1. theta-Al2O3 [C2/m], vacancy of O, charge -1, spin 1/2, on the O site with 3 Al at a mean 1.79 Å, about Cs symmetry, nucleus: O with 4 Al at 1.79 to 2.07 Å, 2.07 Å from the atom with the most spin, mean of 2 alike: r²SCAN on HSE06 geometries (remark: in a test radical the isotropic part was over 25% off the all-electron value) isotropic ¹⁷O HFCC -47.3 MHz, ¹⁷O anisotropic HFCC A_aniso (A∥ = A_iso + 2A_aniso) -3.36 MHz
2. the reaction CCHCHCC* → CHCC* + CHC* on Mo(110): harmonic transition-state theory on optB88-vdW//rev-vdW-DF2 (remark: the same calculation in rev-vdW-DF2 missed its lab check on barriers) log10 of the forward rate constant in s⁻¹ at 200 °C 1.7, log10 of the forward rate constant in s⁻¹ at 300 °C 3.7, log10 of the forward rate constant in s⁻¹ at 400 °C 5.1, common logarithm of the rate constant of the back reaction in s⁻¹ per site, at 300 °C and unit coverages 0.8